According to r2SCAN, Ga4Al3InAs6Sb2 (space group Cm) (uniaxial strain ∥ [100]: +2.4%, transverse dimensions constant) has a mean electron effective mass of 0.06 electron masses.
At the LDA level, SnGe2SiO8 (space group Cmmm) (+0.8% [010] uniaxial strain) shows a mean electron effective mass of 0.25 electron masses.
At the PBEsol level, Y6WS12 (space group R-3) (under biaxial strain of -2.4% in the (0001) plane, other dimensions fixed) shows a mean electron effective mass of 0.59 electron masses.
At the TASK level, CsScH2P2O8 (space group P2_1/c) (+4.5% [100] uniaxial strain) shows a mean electron effective mass of 5.51 electron masses.
At the PBEsol level, Mg2CuInSe4 (space group I-4) (6 GPa) shows a mean electron effective mass of 0.13 electron masses.
At the r2SCAN level, K2Li2HfS4 (space group C2/m) (remark: doubtful) shows a mean electron effective mass of 0.55 electron masses.
According to r2SCAN, CdZn3S2Te2 (space group R3m) (remark: doubtful: the gap is so narrow that the bands may be inverted) has a mean electron effective mass of 0.12 electron masses.
At the r2SCAN level, CuCNS (space group P6_3mc) (-4.5% [11-20] uniaxial strain) shows a mean electron effective mass of 0.75 electron masses.
At the rMS-RPBEl level, CSe2 (space group Pbcn) (remark: doubtful) shows a mean electron effective mass of 1.46 electron masses.
According to PBEsol, SrSiO3 (space group Pm-3m) has a mean electron effective mass of 0.33 electron masses.
According to HSE06, B3 BeTe ((111) in-plane biaxial strain of +1.6%) has a mean electron effective mass of 0.35 electron masses.
At the HSE06+D3 level, C4Br4S3 (space group P-1) (at 2 GPa) shows a mean electron effective mass of 1.30 electron masses.
At the BLYP level, Mg5ZnSe3Te3 (space group P3m1) ((11-20) in-plane biaxial strain of -1.5%) shows a mean electron effective mass of 0.17 electron masses.
At the PBEsol level, Cs6OSe2 (space group P-3m1) shows a mean electron effective mass of 0.30 electron masses.
According to HSE06, LuScTa2N4O2 (space group Fmm2) (remark: doubtful) has a mean electron effective mass of 0.54 electron masses.
According to r2SCAN, Cd2HgZnSe4 (space group Imm2) has a mean electron effective mass of 0.06 electron masses.
According to rVV10, C3H5N3O8 (space group Cmc2_1) (4 GPa) (remark: doubtful) has a mean electron effective mass of 6.42 electron masses.
According to PBEsol, K2SrMnV2O8 (space group P-3m1) has a mean electron effective mass of 1.65 electron masses.
According to PBEsol, CuBSSe (space group Cc) has a mean electron effective mass of 0.43 electron masses.
According to PBEsol, Be3SeTe2 (space group Cc) (remark: doubtful) has a mean electron effective mass of 0.34 electron masses.
According to PBEsol, Y2Se3 (space group R-3) has a mean electron effective mass of 0.75 electron masses.
In experiments on SnO2 (P42/mnm), the electron mass is 0.3 m_e (density-of-states). At the PBEsol level, SnO2 (space group Fd-3m) shows a mean electron effective mass of 0.32 electron masses.
At the GLLB-SC level, AlBN2 (space group P-4m2) ((110) in-plane biaxial strain of +1.5%) shows a mean electron effective mass of 0.45 electron masses.
According to r2SCAN, Na3CrI6 (space group P-31c) has a mean electron effective mass of 6.17 electron masses.